Computed values

Compound	Symmetry	Case	Theory	Result
C54 TiSi2	Fddd	Ta substituting for Ti, 1 in 12	DFT (PBE)	energy of substitution 0.17 eV
Ga5P2As3	Cm	neutral P vacancy, 30-atom cell, from the pure elements	PET-OMat-S+D3(BJ) (machine-learned potential)	formation energy E$_{f}$ 3.11 eV